Formula  Space group  Method  Result
ScWMn4  F-43m  DFT (r2SCAN)  absorptive part of the interband relative permittivity at 3 eV 18; absorptive part of the interband relative permittivity at 5 eV 10
trigonal Au3Rh2Zn4  P-3m1, No. 164  DFT (r2SCAN)  absorptive part of the interband relative permittivity at 0.5 eV 31; absorptive part of the interband relative permittivity at 0.75 eV 49; absorptive part of the interband relative permittivity at 1 eV 25; absorptive part of the interband relative permittivity at 1.25 eV 27; absorptive part of the interband relative permittivity at 1.5 eV 23; absorptive part of the interband relative permittivity at 2 eV 13
ZrMnNiSi2  I-4m2  DFT (r2SCAN)  absorptive part of the interband relative permittivity at 0.5 eV 67; absorptive part of the interband relative permittivity at 0.75 eV 43; absorptive part of the interband relative permittivity at 1 eV 36; absorptive part of the interband relative permittivity at 1.25 eV 28; absorptive part of the interband relative permittivity at 1.5 eV 27; absorptive part of the interband relative permittivity at 2 eV 19
cubic AuPdSc2  Fm-3m, No. 225  DFT (r2SCAN)  absorptive part of the interband relative permittivity at 0.5 eV 19; absorptive part of the interband relative permittivity at 0.75 eV 9.1; absorptive part of the interband relative permittivity at 1 eV 6.0; absorptive part of the interband relative permittivity at 1.25 eV 5.1; absorptive part of the interband relative permittivity at 1.5 eV 5.5; absorptive part of the interband relative permittivity at 2 eV 4.4
rhombohedral BaCuNiSr  R3m, No. 160  r2SCAN+rVV10  absorptive part of the interband relative permittivity at 3 eV 6.0; absorptive part of the interband relative permittivity at 5 eV 2.9
monoclinic Al4Sn2Y3  C2/m, No. 12  DFT (r2SCAN)  absorptive part of the interband relative permittivity at 0.5 eV 22; absorptive part of the interband relative permittivity at 0.75 eV 18; absorptive part of the interband relative permittivity at 1 eV 22; absorptive part of the interband relative permittivity at 1.25 eV 25; absorptive part of the interband relative permittivity at 1.5 eV 28; absorptive part of the interband relative permittivity at 2 eV 26
orthorhombic PtSZr3  Cmcm, No. 63  DFT (r2SCAN)  absorptive part of the interband relative permittivity at 0.5 eV 62; absorptive part of the interband relative permittivity at 0.75 eV 46; absorptive part of the interband relative permittivity at 1 eV 31; absorptive part of the interband relative permittivity at 1.25 eV 27; absorptive part of the interband relative permittivity at 1.5 eV 30; absorptive part of the interband relative permittivity at 2 eV 22
hexagonal CaPd6Y  P-6m2, No. 187  DFT (r2SCAN)  absorptive part of the interband relative permittivity at 0.5 eV 61; absorptive part of the interband relative permittivity at 0.75 eV 29; absorptive part of the interband relative permittivity at 1 eV 22; absorptive part of the interband relative permittivity at 1.25 eV 19; absorptive part of the interband relative permittivity at 1.5 eV 15; absorptive part of the interband relative permittivity at 2 eV 13
Sc3Mg3IrGe2  P-62m  DFT (r2SCAN)  absorptive part of the interband relative permittivity at 3 eV 15; absorptive part of the interband relative permittivity at 5 eV 7.3
Y6SnGe2S3  C2/m  DFT (r2SCAN)  absorptive part of the interband relative permittivity at 3 eV 8.4; absorptive part of the interband relative permittivity at 5 eV 6.8
tetragonal Mn5ScV4  P4/mmm, No. 123  DFT (r2SCAN)  absorptive part of the interband relative permittivity at 0.5 eV 40; absorptive part of the interband relative permittivity at 0.75 eV 31; absorptive part of the interband relative permittivity at 1 eV 28; absorptive part of the interband relative permittivity at 1.25 eV 21; absorptive part of the interband relative permittivity at 1.5 eV 19; absorptive part of the interband relative permittivity at 2 eV 16
rhombohedral In2Ir3S2  R-3m, No. 166  DFT (r2SCAN)  absorptive part of the interband relative permittivity at 0.5 eV 11; absorptive part of the interband relative permittivity at 0.75 eV 4.9; absorptive part of the interband relative permittivity at 1 eV 5.3; absorptive part of the interband relative permittivity at 1.25 eV 14; absorptive part of the interband relative permittivity at 1.5 eV 23; absorptive part of the interband relative permittivity at 2 eV 20
MgGa9Al2  P4/mmm  DFT (r2SCAN)  absorptive part of the interband relative permittivity at 0.5 eV 215; absorptive part of the interband relative permittivity at 0.75 eV 189; absorptive part of the interband relative permittivity at 1 eV 108; absorptive part of the interband relative permittivity at 1.25 eV 69; absorptive part of the interband relative permittivity at 1.5 eV 36; absorptive part of the interband relative permittivity at 2 eV 16
monoclinic Au2BiZn  P21/m, No. 11  DFT (r2SCAN)  absorptive part of the interband relative permittivity at 3 eV 14; absorptive part of the interband relative permittivity at 5 eV 4.8
triclinic Ag3Ga4  P-1, No. 2  DFT (r2SCAN)  absorptive part of the interband relative permittivity at 3 eV 11; absorptive part of the interband relative permittivity at 5 eV 3.4
CdPo  F-43m  r2SCAN+rVV10  absorptive part of the interband relative permittivity at 3 eV 7.7; absorptive part of the interband relative permittivity at 5 eV 7.1
orthorhombic Au3Sn2Sr3  Cmcm, No. 63  DFT (r2SCAN)  absorptive part of the interband relative permittivity at 3 eV 8.3; absorptive part of the interband relative permittivity at 5 eV 5.3
orthorhombic Ag2Ca8Pd3  Cmmm, No. 65  DFT (r2SCAN)  absorptive part of the interband relative permittivity at 0.5 eV 57; absorptive part of the interband relative permittivity at 0.75 eV 45; absorptive part of the interband relative permittivity at 1 eV 38; absorptive part of the interband relative permittivity at 1.25 eV 31; absorptive part of the interband relative permittivity at 1.5 eV 19; absorptive part of the interband relative permittivity at 2 eV 8.3
tetragonal Ag2BaSn2  I4/mmm, No. 139  DFT (r2SCAN)  absorptive part of the interband relative permittivity at 3 eV 9.6; absorptive part of the interband relative permittivity at 5 eV 6.6
orthorhombic In4NiSr  Cmcm, No. 63  DFT (r2SCAN)  absorptive part of the interband relative permittivity at 0.5 eV 77; absorptive part of the interband relative permittivity at 0.75 eV 48; absorptive part of the interband relative permittivity at 1 eV 43; absorptive part of the interband relative permittivity at 1.25 eV 36; absorptive part of the interband relative permittivity at 1.5 eV 35; absorptive part of the interband relative permittivity at 2 eV 19
cubic Ga12Ho4Ni  Im-3m, No. 229  DFT (r2SCAN)  absorptive part of the interband relative permittivity at 3 eV 18; absorptive part of the interband relative permittivity at 5 eV 7.3
hexagonal La3Te5  P63/mcm, No. 193  r2SCAN+rVV10  absorptive part of the interband relative permittivity at 0.5 eV 0.04; absorptive part of the interband relative permittivity at 0.75 eV 0.26; absorptive part of the interband relative permittivity at 1 eV 0.30; absorptive part of the interband relative permittivity at 1.25 eV 0.41; absorptive part of the interband relative permittivity at 1.5 eV 1.2; absorptive part of the interband relative permittivity at 2 eV 3.7
rhombohedral In4PdPt3  R3, No. 146  DFT (r2SCAN)  absorptive part of the interband relative permittivity at 0.5 eV 29; absorptive part of the interband relative permittivity at 0.75 eV 36; absorptive part of the interband relative permittivity at 1 eV 48; absorptive part of the interband relative permittivity at 1.25 eV 39; absorptive part of the interband relative permittivity at 1.5 eV 31; absorptive part of the interband relative permittivity at 2 eV 23
tetragonal EuGaRu  P4/nmm, No. 129  DFT (r2SCAN)  absorptive part of the interband relative permittivity at 0.5 eV 28; absorptive part of the interband relative permittivity at 0.75 eV 22; absorptive part of the interband relative permittivity at 1 eV 15; absorptive part of the interband relative permittivity at 1.25 eV 16; absorptive part of the interband relative permittivity at 1.5 eV 16; absorptive part of the interband relative permittivity at 2 eV 16
K3Po2S  P-62m  r2SCAN+rVV10  absorptive part of the interband relative permittivity at 0.5 eV 0.69; absorptive part of the interband relative permittivity at 0.75 eV 0.06; absorptive part of the interband relative permittivity at 1 eV 0.04; absorptive part of the interband relative permittivity at 1.25 eV 0.16; absorptive part of the interband relative permittivity at 1.5 eV 0.25; absorptive part of the interband relative permittivity at 2 eV 0.11
tetragonal Co2La4Rh  I-42d, No. 122  DFT (r2SCAN)  absorptive part of the interband relative permittivity at 3 eV 16; absorptive part of the interband relative permittivity at 5 eV 5.6
orthorhombic CoSc3  Immm, No. 71  DFT (r2SCAN)  absorptive part of the interband relative permittivity at 0.5 eV 32; absorptive part of the interband relative permittivity at 0.75 eV 24; absorptive part of the interband relative permittivity at 1 eV 19; absorptive part of the interband relative permittivity at 1.25 eV 18; absorptive part of the interband relative permittivity at 1.5 eV 18; absorptive part of the interband relative permittivity at 2 eV 17
orthorhombic CrFe2Mn  Immm, No. 71  DFT (r2SCAN)  absorptive part of the interband relative permittivity at 0.5 eV 22; absorptive part of the interband relative permittivity at 0.75 eV 23; absorptive part of the interband relative permittivity at 1 eV 28; absorptive part of the interband relative permittivity at 1.25 eV 30; absorptive part of the interband relative permittivity at 1.5 eV 30; absorptive part of the interband relative permittivity at 2 eV 30
cubic Ir4LaSr  F-43m, No. 216  DFT (r2SCAN)  absorptive part of the interband relative permittivity at 0.5 eV 55; absorptive part of the interband relative permittivity at 0.75 eV 63; absorptive part of the interband relative permittivity at 1 eV 51; absorptive part of the interband relative permittivity at 1.25 eV 62; absorptive part of the interband relative permittivity at 1.5 eV 62; absorptive part of the interband relative permittivity at 2 eV 31
SrZnAs2  Pnma  DFT (r2SCAN)  absorptive part of the interband relative permittivity at 0.5 eV 8.2; absorptive part of the interband relative permittivity at 0.75 eV 7.5; absorptive part of the interband relative permittivity at 1 eV 7.2; absorptive part of the interband relative permittivity at 1.25 eV 7.0; absorptive part of the interband relative permittivity at 1.5 eV 6.2; absorptive part of the interband relative permittivity at 2 eV 5.1
Sc2MgAl  P4/mmm  DFT (r2SCAN)  absorptive part of the interband relative permittivity at 3 eV 9.5; absorptive part of the interband relative permittivity at 5 eV 8.1
cubic BRu3Zr  Pm-3m, No. 221  DFT (r2SCAN)  absorptive part of the interband relative permittivity at 3 eV 39; absorptive part of the interband relative permittivity at 5 eV 11